Relaxed structures from a DFT study of the As vacancy at the Ga core of the Frank partial of vacancy type in GaAs (F-43m)

They can include metastable forms and reference structures, such as a clean host or a free molecule. Learned potentials proposed many of the starting structures, and made any amorphous part.

The defect in the dipole's cell (As307Ga308, net moment 1 μB), relaxed in r2SCAN:
615
Lattice="21.3215 -21.2769 -1.8854 20.0624 21.2769 1.9412 0 0 16.0337" pbc="T T T"
Ga 26.27 -11.054 0.045
Ga 28.472 -7.619 0.027
As 33.03 -7.443 0.018
Ga 7.86 -6.644 0.041
Ga 35.24 -6.289 0.03
As 28.48 -5.207 0.034
As 7.913 -4.174 0.031
As 35.282 -3.727 0.048
Ga 10.276 -3.618 -0.03
Ga 3.356 -2.957 0.029
As 3.503 -0.472 0.042
As 37.744 -0.339 0.045
As 19.114 -18.337 0.087
Ga 21.499 -17.577 0.093
As 21.579 -15.117 0.074
Ga 23.935 -14.341 0.066
Ga 16.937 -14.101 0.074
As 23.953 -11.882 0.059
As 16.991 -11.636 0.07
Ga 19.337 -10.947 0.069
Ga 12.421 -10.405 0.074
As 26.245 -8.602 0.055
As 19.368 -8.497 0.069
As 12.438 -7.949 0.089
Ga 21.691 -7.753 0.063
Ga 14.807 -7.388 0.061
As 21.706 -5.308 0.065
As 14.844 -4.956 0.065
Ga 24.007 -4.537 0.06
Ga 17.19 -4.324 0.073
Ga 37.672 -2.834 0.055
As 24.139 -2.107 0.064
As 17.246 -1.905 0.095
Ga 26.435 -1.255 0.066
Ga 19.564 -1.174 0.075
Ga 12.703 -0.591 0.101
Ga 14.955 2.126 0.224
As 12.6 1.741 0.878
Ga 9.469 7.569 1.801
As 31.831 -4.257 1.859
As 7.357 6.181 1.947
As 14.082 7.672 1.932
As 9.524 10.024 1.891
Ga 11.667 11.347 1.916
Ga 27.459 -14.29 2.044
Ga 29.678 -10.613 2.025
As 29.756 -8.154 2.027
As 4.504 -3.84 2.031
Ga 6.893 -3.168 2.034
Ga 34.002 -2.947 2.026
As 7.175 -0.654 2.026
As 34.094 -0.315 2.02
Ga 4.818 0.317 2.022
Ga 31.886 0.922 1.954
As 23 1.17 2.047
Ga 25.316 1.932 2.032
As 4.971 2.818 2.013
As 32.149 3.428 1.975
Ga 7.378 3.607 2.024
Ga 34.527 4.031 2.016
As 25.309 4.341 2.017
Ga 27.66 4.887 1.992
Ga 20.827 5.299 2.029
As 34.64 6.516 2.007
As 27.727 7.329 1.989
As 20.842 7.74 1.996
Ga 30.098 7.855 1.996
Ga 23.159 8.47 1.994
Ga 16.331 8.59 1.97
As 30.117 10.313 1.993
As 23.183 10.916 1.981
As 16.298 11.034 1.958
Ga 25.524 11.593 1.983
Ga 18.606 11.866 1.967
As 25.558 14.043 1.975
As 18.63 14.325 1.957
Ga 20.973 15.102 1.966
As 21.045 17.563 1.956
As 22.685 -18.406 2.101
Ga 17.937 -17.486 2.085
As 25.117 -15.148 2.072
As 18.057 -15.009 2.077
Ga 20.419 -14.276 2.078
As 20.468 -11.814 2.072
As 27.469 -11.791 2.051
As 13.537 -11.337 2.067
Ga 22.804 -11.047 2.066
Ga 15.889 -10.715 2.073
As 22.821 -8.591 2.068
As 15.913 -8.264 2.077
Ga 25.128 -7.774 2.062
As 8.952 -7.571 2.053
Ga 18.26 -7.619 2.074
Ga 11.301 -6.963 2.063
Ga 31.907 -6.767 2.052
As 25.154 -5.327 2.052
As 18.289 -5.183 2.08
As 11.321 -4.479 2.071
Ga 20.605 -4.453 2.071
Ga 27.414 -4.385 2.066
Ga 13.73 -4.111 2.071
As 20.687 -2.017 2.071
As 27.681 -1.975 2.093
As 13.706 -1.716 2.08
Ga 22.998 -1.26 2.059
Ga 16.083 -1.069 2.088
Ga 38.973 0.461 2.054
As 16.256 1.324 2.1
Ga 18.526 2.096 2.068
As 18.536 4.527 2.05
Ga 13.991 5.276 2.135
As 11.57 4.75 2.546
As 12.746 1.502 3.395
As 10.847 6.885 3.675
Ga 29.549 -1.704 3.836
Ga 12.886 8.295 3.916
As 12.873 10.731 3.933
As 15.125 14.268 3.94
As 19.983 20.878 3.948
As 12.441 -7.936 4.044
Ga 28.52 -7.598 4.032
Ga 30.562 -3.874 3.963
As 35.262 -3.731 4.026
Ga 3.354 -2.963 4.028
Ga 26.339 -1.284 4.032
As 3.508 -0.479 4.001
As 37.717 -0.349 4.044
Ga 1.174 0.398 3.996
As 30.542 0.488 3.978
Ga 35.368 0.517 4.026
As 26.388 1.108 4.049
Ga 15.041 2.123 4.036
As 35.618 3.048 4.016
Ga 3.754 3.652 3.999
As 28.731 4.093 4.029
As 21.916 4.448 4.04
Ga 31.118 4.449 4
Ga 24.226 5.179 4.037
As 31.206 6.915 3.998
Ga 33.564 7.481 4.012
As 24.27 7.611 3.998
As 17.432 7.787 3.995
Ga 26.612 8.255 3.974
Ga 19.731 8.586 4.001
As 26.638 10.693 3.98
As 19.741 11.036 3.979
Ga 29.01 11.244 3.994
Ga 15.114 11.785 3.956
Ga 22.07 11.791 3.983
As 22.114 14.25 3.973
Ga 24.469 14.962 3.981
Ga 17.452 15.128 3.955
As 17.505 17.599 3.952
Ga 19.877 18.402 3.955
As 19.111 -18.34 4.091
Ga 21.497 -17.58 4.103
As 21.579 -15.117 4.084
Ga 23.936 -14.341 4.079
Ga 16.938 -14.103 4.077
As 23.956 -11.877 4.07
As 16.993 -11.639 4.074
Ga 26.271 -11.042 4.055
Ga 19.338 -10.948 4.076
Ga 12.428 -10.39 4.055
As 26.28 -8.585 4.058
As 19.367 -8.499 4.077
Ga 21.689 -7.757 4.073
As 33.06 -7.455 4.066
Ga 14.805 -7.367 4.086
Ga 7.851 -6.641 4.057
Ga 35.257 -6.256 4.064
As 21.709 -5.315 4.072
As 28.52 -5.203 4.051
As 14.835 -4.93 4.099
Ga 24.012 -4.549 4.06
Ga 17.186 -4.319 4.085
As 7.897 -4.167 4.063
Ga 37.623 -2.844 4.055
As 24.068 -2.118 4.086
As 17.241 -1.899 4.076
Ga 19.557 -1.164 4.065
Ga 12.709 -0.784 4.14
As 19.564 1.267 4.099
Ga 21.869 2.012 4.052
As 8.556 2.613 4.052
As 15.166 4.518 4.097
Ga 17.43 5.352 4.053
Ga 10.265 -3.642 4.178
Ga 8.25 0.111 4.151
Ga 11.03 3.095 4.26
As 10.353 -1.223 4.819
Ga 28.608 1.794 4.769
Ga 9.556 7.332 5.799
As 9.59 9.88 5.843
As 7.348 6.147 5.91
Ga 11.671 11.324 5.94
As 27.486 -11.805 6.047
Ga 29.714 -10.668 5.972
As 29.773 -8.193 6.016
As 31.882 -4.253 6.01
As 4.467 -3.857 6.041
Ga 34.062 -2.951 6.039
As 27.755 -1.956 6.036
As 34.134 -0.337 6.028
Ga 4.672 0.338 6.031
Ga 38.969 0.457 6.05
Ga 31.938 0.865 5.986
Ga 25.229 1.895 6.039
As 4.956 2.82 6.002
As 32.155 3.404 5.998
Ga 7.38 3.601 6.025
Ga 34.523 4.025 6.014
As 25.342 4.327 6.026
Ga 27.67 5.045 6.012
Ga 20.809 5.29 6.046
As 34.644 6.512 6.015
As 27.708 7.443 6.002
As 13.983 7.544 5.953
As 20.852 7.734 6.004
Ga 30.103 7.872 5.997
Ga 16.242 8.528 5.988
Ga 23.167 8.473 6.002
As 30.127 10.327 5.998
As 23.182 10.916 5.99
As 16.268 10.994 5.969
Ga 25.528 11.573 5.992
Ga 18.581 11.846 5.979
As 25.556 14.029 5.989
As 18.614 14.31 5.966
Ga 20.96 15.092 5.972
As 21.04 17.556 5.961
As 22.697 -18.404 6.109
Ga 17.94 -17.48 6.088
As 25.137 -15.147 6.079
As 18.059 -15.002 6.083
Ga 20.42 -14.27 6.085
Ga 27.494 -14.31 6.056
As 20.473 -11.808 6.08
As 13.529 -11.311 6.072
Ga 22.809 -11.039 6.074
Ga 15.89 -10.725 6.077
As 22.838 -8.582 6.073
As 15.915 -8.281 6.079
Ga 25.151 -7.761 6.062
As 8.967 -7.579 6.058
Ga 18.258 -7.623 6.081
Ga 11.351 -7.092 6.076
Ga 31.878 -6.763 6.061
As 25.165 -5.312 6.061
As 18.288 -5.189 6.085
As 11.407 -4.664 6.086
Ga 20.605 -4.46 6.077
Ga 27.43 -4.38 6.057
Ga 13.742 -4.007 6.105
Ga 6.834 -3.17 6.064
As 20.642 -2.025 6.084
As 13.854 -1.562 6.149
Ga 22.949 -1.264 6.078
Ga 16.203 -1.022 6.098
As 6.927 -0.639 6.086
As 22.944 1.163 6.06
As 16.054 1.382 6.146
Ga 18.39 2.114 6.088
As 18.505 4.542 6.08
Ga 13.894 5.093 6.084
As 12.108 3.446 6.394
Ga 28.621 1.809 7.245
As 10.383 -1.187 7.346
As 10.701 6.873 7.858
As 17.494 17.604 7.948
Ga 28.543 -7.627 8.041
As 28.533 -5.219 8.048
As 7.912 -4.175 8.048
Ga 10.276 -3.617 7.987
Ga 3.352 -2.959 8.044
Ga 29.542 -1.699 7.966
Ga 26.372 -1.258 8.008
Ga 8.336 0.208 7.967
Ga 1.172 0.4 8.028
As 30.555 0.49 7.993
Ga 35.372 0.526 8.032
As 26.413 1.129 8.029
As 35.623 3.055 8.016
Ga 3.774 3.654 8.005
As 28.738 4.104 7.995
As 21.923 4.448 8.046
Ga 31.123 4.477 7.986
Ga 24.23 5.18 8.014
As 31.207 6.935 8.001
Ga 33.564 7.502 8.01
As 24.268 7.612 8.012
As 17.435 7.793 7.994
Ga 12.82 8.223 7.953
Ga 26.609 8.259 8.027
Ga 19.734 8.585 7.999
As 12.856 10.686 7.958
As 26.635 10.694 8.009
As 19.736 11.034 7.988
Ga 29.006 11.241 8.002
Ga 15.096 11.77 7.969
Ga 22.065 11.787 7.992
As 22.098 14.243 7.983
As 15.125 14.257 7.963
Ga 24.452 14.949 7.988
Ga 17.448 15.131 7.968
Ga 19.872 18.404 7.96
As 20 20.881 7.952
As 19.117 -18.331 8.093
Ga 21.502 -17.572 8.104
As 21.585 -15.111 8.088
Ga 23.942 -14.334 8.08
Ga 16.946 -14.09 8.085
As 23.967 -11.872 8.073
As 16.997 -11.628 8.085
Ga 26.287 -11.04 8.056
Ga 19.343 -10.941 8.083
Ga 12.423 -10.403 8.09
As 26.291 -8.584 8.061
As 19.374 -8.493 8.083
As 12.438 -7.948 8.106
Ga 21.697 -7.751 8.075
Ga 14.806 -7.386 8.078
As 33.043 -7.423 8.089
Ga 7.86 -6.645 8.058
Ga 35.251 -6.246 8.081
As 21.717 -5.307 8.08
As 14.842 -4.955 8.082
Ga 24.023 -4.546 8.067
Ga 17.187 -4.322 8.089
Ga 30.562 -3.873 8.05
As 35.27 -3.72 8.062
Ga 37.629 -2.84 8.061
As 24.097 -2.113 8.07
As 17.239 -1.903 8.118
Ga 19.553 -1.169 8.102
Ga 12.703 -0.589 8.119
As 3.504 -0.474 8.057
As 37.72 -0.345 8.054
As 19.567 1.261 8.063
Ga 21.868 2.013 8.064
As 8.589 2.822 8.052
As 15.101 4.545 8.136
Ga 17.383 5.36 8.09
Ga 14.952 2.136 8.246
Ga 10.733 4.365 8.175
As 12.597 1.743 8.895
Ga 9.467 7.577 9.818
As 9.525 10.035 9.912
As 4.504 -3.839 10.047
Ga 34.02 -2.896 10.037
As 27.768 -1.976 10.036
As 7.175 -0.654 10.042
As 34.09 -0.277 10.034
Ga 4.818 0.318 10.037
Ga 38.978 0.467 10.045
Ga 31.896 1.006 9.996
Ga 25.312 1.935 10.042
As 4.971 2.819 10.028
As 32.165 3.484 10.005
Ga 7.378 3.609 10.04
Ga 34.544 4.055 10.007
As 25.307 4.344 10.036
Ga 27.654 4.904 10.026
Ga 20.827 5.301 10.048
As 7.358 6.185 9.964
As 34.651 6.534 10.014
As 27.726 7.341 10.015
As 14.069 7.696 9.974
As 20.842 7.741 10.014
Ga 30.099 7.859 10.009
Ga 23.159 8.471 10.014
Ga 16.324 8.602 9.994
As 30.118 10.317 10.008
As 23.183 10.916 9.999
As 16.284 11.046 9.987
Ga 11.665 11.362 9.954
Ga 25.525 11.591 10.005
Ga 18.596 11.871 9.99
As 25.558 14.041 9.994
As 18.614 14.328 9.984
Ga 20.962 15.101 9.987
As 21.041 17.562 9.969
As 22.685 -18.402 10.115
Ga 17.961 -17.466 10.094
As 25.118 -15.146 10.088
As 18.069 -14.993 10.09
Ga 20.43 -14.266 10.093
Ga 27.459 -14.288 10.061
As 20.477 -11.805 10.086
As 27.47 -11.788 10.069
As 13.541 -11.334 10.083
Ga 22.814 -11.039 10.078
Ga 15.893 -10.711 10.089
Ga 29.68 -10.614 10.053
As 22.836 -8.582 10.076
As 15.915 -8.262 10.093
As 29.758 -8.153 10.073
Ga 25.147 -7.766 10.065
As 8.953 -7.572 10.069
Ga 18.263 -7.617 10.087
Ga 11.302 -6.964 10.081
Ga 31.88 -6.732 10.107
As 25.174 -5.316 10.071
As 18.291 -5.181 10.093
As 11.321 -4.48 10.089
Ga 20.606 -4.452 10.081
Ga 27.45 -4.402 10.06
As 31.857 -4.213 10.117
Ga 13.729 -4.11 10.088
Ga 6.893 -3.168 10.05
As 20.692 -2.016 10.091
As 13.704 -1.714 10.1
Ga 23.002 -1.255 10.082
Ga 16.081 -1.068 10.11
As 22.998 1.173 10.067
As 16.255 1.325 10.118
Ga 18.524 2.098 10.089
As 18.536 4.529 10.068
Ga 13.987 5.296 10.165
As 11.567 4.763 10.573
As 12.743 1.506 11.411
As 10.841 6.902 11.699
Ga 29.624 -1.782 11.944
As 17.504 17.602 11.949
As 35.28 -3.707 12.032
Ga 3.357 -2.96 12.043
Ga 26.409 -1.258 12.02
As 3.508 -0.476 12.016
Ga 1.174 0.402 12.007
As 30.584 0.457 11.998
Ga 35.428 0.589 11.979
As 35.641 3.097 12.014
Ga 3.754 3.654 12.014
As 28.747 4.077 12.046
Ga 31.126 4.478 12.022
As 31.208 6.935 12.019
Ga 33.571 7.484 12.026
As 24.272 7.608 12.017
As 17.433 7.787 12.011
Ga 26.615 8.249 12.006
Ga 12.868 8.335 11.959
Ga 19.731 8.586 12.019
As 26.64 10.689 12.003
As 12.838 10.784 12
As 19.741 11.036 11.995
Ga 29.01 11.244 12.011
Ga 15.098 11.798 11.991
Ga 22.07 11.792 12
As 22.114 14.25 11.988
As 15.095 14.281 11.999
Ga 24.47 14.963 11.998
Ga 17.434 15.131 11.989
Ga 19.877 18.403 11.969
As 19.985 20.879 11.957
As 19.115 -18.327 12.11
Ga 21.503 -17.576 12.12
As 21.581 -15.114 12.102
Ga 23.936 -14.34 12.095
Ga 16.945 -14.098 12.094
As 23.953 -11.877 12.087
As 16.996 -11.635 12.091
Ga 26.267 -11.043 12.072
Ga 19.342 -10.945 12.091
Ga 12.428 -10.394 12.073
As 26.265 -8.586 12.074
As 19.372 -8.496 12.09
As 12.441 -7.938 12.061
Ga 21.695 -7.754 12.081
Ga 28.496 -7.593 12.071
Ga 14.806 -7.368 12.103
Ga 7.853 -6.641 12.074
Ga 35.196 -6.258 12.128
As 21.707 -5.309 12.082
As 28.536 -5.194 12.085
As 14.836 -4.93 12.115
Ga 24.009 -4.547 12.064
Ga 17.187 -4.32 12.1
As 7.897 -4.167 12.08
Ga 37.673 -2.825 12.063
As 24.127 -2.115 12.084
As 17.248 -1.9 12.093
Ga 19.566 -1.166 12.087
As 37.746 -0.331 12.051
As 26.412 1.125 12.057
As 19.567 1.265 12.116
Ga 21.871 2.011 12.074
Ga 15.039 2.122 12.053
As 8.555 2.615 12.069
As 21.918 4.446 12.058
As 15.167 4.517 12.114
Ga 24.229 5.176 12.059
Ga 17.431 5.353 12.071
As 32.922 -7.304 12.229
Ga 10.265 -3.642 12.195
Ga 12.706 -0.781 12.158
Ga 8.249 0.112 12.168
Ga 30.677 -3.974 12.328
Ga 11.027 3.098 12.278
As 10.351 -1.223 12.836
Ga 28.645 1.771 12.782
Ga 9.551 7.345 13.822
As 7.345 6.15 13.929
As 9.585 9.9 13.879
Ga 29.683 -10.684 14.003
As 34.233 -0.155 14.04
Ga 4.67 0.339 14.047
Ga 31.927 0.917 14.015
As 4.954 2.822 14.018
As 32.167 3.432 14.018
Ga 7.378 3.603 14.041
Ga 34.543 4.031 14.034
As 25.349 4.317 14.043
Ga 27.689 5.002 14.045
As 34.65 6.516 14.033
As 27.715 7.411 14.028
As 13.985 7.541 13.966
As 20.855 7.732 14.018
Ga 30.101 7.874 14.02
Ga 16.244 8.524 14.004
Ga 23.169 8.471 14.019
As 30.125 10.328 14.018
As 23.185 10.915 14.006
As 16.272 10.988 13.984
Ga 11.623 11.427 14.013
Ga 25.53 11.574 14.01
Ga 18.583 11.844 13.996
As 25.557 14.03 14.005
As 18.62 14.309 13.982
Ga 20.965 15.094 13.988
As 21.044 17.558 13.975
As 22.694 -18.404 14.13
Ga 17.955 -17.47 14.116
As 25.13 -15.152 14.098
As 18.061 -14.997 14.104
Ga 20.421 -14.27 14.104
Ga 27.485 -14.318 14.075
As 20.468 -11.81 14.098
As 27.465 -11.818 14.069
As 13.529 -11.318 14.091
Ga 22.802 -11.045 14.091
Ga 15.889 -10.727 14.095
As 22.819 -8.59 14.089
As 15.917 -8.283 14.095
As 29.714 -8.221 14.06
Ga 25.126 -7.779 14.08
As 8.967 -7.579 14.075
Ga 18.261 -7.624 14.097
Ga 11.351 -7.093 14.093
As 25.113 -5.333 14.077
As 18.289 -5.189 14.1
As 11.407 -4.664 14.102
Ga 20.605 -4.458 14.092
Ga 27.365 -4.432 14.064
Ga 13.742 -4.008 14.121
As 4.468 -3.854 14.057
Ga 6.835 -3.169 14.081
Ga 34.565 -2.59 14.054
As 20.676 -2.025 14.096
As 27.691 -2.002 14.08
Ga 22.999 -1.271 14.096
Ga 16.204 -1.027 14.112
As 6.925 -0.638 14.103
Ga 38.983 0.473 14.067
As 22.956 1.157 14.074
Ga 25.242 1.885 14.059
Ga 18.392 2.111 14.104
As 18.508 4.539 14.094
Ga 13.893 5.089 14.098
Ga 20.811 5.288 14.063
Ga 31.607 -6.542 14.237
As 13.854 -1.563 14.165
As 16.056 1.377 14.158
As 12.109 3.44 14.411
Ga 30.004 -2.057 15.23
Ga 28.66 1.698 15.26
As 10.382 -1.187 15.363
Ga 30.776 -4.419 15.548
As 10.701 6.869 15.873
Ga 8.335 0.208 15.983
As 30.577 0.261 15.961
As 26.421 1.124 16.048
Ga 3.771 3.651 16.024
As 28.76 4.019 16.017
Ga 31.126 4.474 16.014
Ga 24.232 5.174 16.029
As 31.205 6.93 16.022
Ga 33.564 7.493 16.034
As 24.27 7.607 16.027
As 17.441 7.786 16.005
Ga 12.819 8.218 15.959
Ga 26.612 8.252 16.04
Ga 19.738 8.582 16.012
As 12.859 10.684 15.962
As 26.636 10.689 16.023
As 19.743 11.031 16
Ga 29.005 11.241 16.021
Ga 15.101 11.759 15.981
Ga 22.069 11.787 16.006
As 15.14 14.248 15.969
As 22.105 14.243 15.996
Ga 24.456 14.952 16.002
Ga 17.461 15.131 15.981
As 17.511 17.607 15.964
Ga 19.889 18.409 15.978
As 20.007 20.885 15.969
Ga 1.171 0.401 16.05
Ga 35.421 0.576 16.114
As 19.572 1.258 16.076
Ga 21.874 2.008 16.078
As 8.587 2.822 16.068
As 35.638 3.083 16.054
As 21.925 4.443 16.06
As 15.107 4.532 16.142
Ga 17.386 5.354 16.103
Ga 10.73 4.361 16.187
